Computed values

| Compound | Symmetry | System | Functional | Remark | Result |
|---|---|---|---|---|---|
| CoPS | Pmn21 | - | GGA-PBEsol | - | bulk modulus K 175 GPa |
| Sn2Te5 | C2/m | - | HSE06 | - | computed direct band gap 1.121 eV |
| PtCu2Al | F-43m | - | r²SCAN | without LO-TO splitting | highest optical phonon frequency at Γ 287 cm^-1 |
| Sn2Cu2Sr | C2/m | +2% uniaxial strain parallel to [001] | GGA-PBEsol | - | DOS within ~0.2 eV of EF 0.379 states/eV per atom; strain energy 2.593 meV atom⁻¹; uniaxial stress (+ tensile, − compressive) 2.107 GPa |
| Al2ZnW | I-4m2 | (001) in-plane biaxial strain of +2% | r²SCAN | - | DOS within ~0.2 eV of EF 0.126 states/eV per atom; strain energy 12.89 meV atom⁻¹; mean biaxial stress (tension positive) 6.827 GPa |
| CSi5 | Imm2 | - | HSE06 | doubtful: it includes the strain energy of another functional's geometry | E_form 0.14 eV per atom |
| TlGaMgSe2Te2 | C2 | +1.5% [001]/[010] shear strain | r2SCANh | - | computed direct band gap 1.360 eV |
| Sn2TiS3Se3 | P3m1 | - | rVV10 | without LO-TO splitting | highest optical phonon frequency at Γ 314 cm^-1 |